Simulation summary

DFT-r2SCAN gives a C–Si defect pair (CAl–SiAl) in sapphire (aluminum(III) oxide) (charge -1, C1 symmetry) an interatomic distance d_C–O from the defect C, averaged over 2 adjacent O atoms of 1.435 angstrom, an interatomic distance d_Si–O from the defect Si, averaged over 3 adjacent O atoms of 1.615 angstrom and a net μ_spin of 1 μB.